| Formula | Case | Method | Remark | Result |
|---|---|---|---|---|
| Cu at the Mo Σ3 (111) symmetric tilt GB with [1-10] tilt axis (bcc) | one solute atom per 0.69 nm² | GGA-PBEsol | only its sign in r2SCAN was checked against measurements | solute-induced change in the work of separation per solute atom in the Rice-Wang model, solute staying where cleavage leaves it (negative = embrittling) -0.22 eV |
| C-doped Σ3 (111)[1-10] symmetric tilt grain boundary of fcc Cu | one solute atom per 0.66 nm² | RPBE | only its sign in r2SCAN was checked against measurements | change in Griffith work of interfacial separation per solute atom (Rice-Wang, negative if embrittling), solute at the energetically preferred site on either fracture surface -0.19 eV |
| B at the (21-31) twin interface of hcp Ru | one solute atom per 0.93 nm² | GGA-PBEsol | only its sign in r2SCAN was checked against measurements | change in Griffith work of interfacial separation per solute atom (Rice-Wang, negative if embrittling), solute at the energetically preferred site on either fracture surface 0.61 eV |